First-principles data

Ag2 As1 S1 Se2 in Cmc2$_1$, orthorhombic by r2SCAN+rVV10 → volume per atom 24.3 A^3/atom
Cs2 Na3 O4 Tl1 in P2$_1$/c, monoclinic by r2SCAN meta-GGA → C11 64.9 GPa, C12 29.3 GPa, C13 26.7 GPa, C22 51.9 GPa, C23 31.5 GPa, C33 69.0 GPa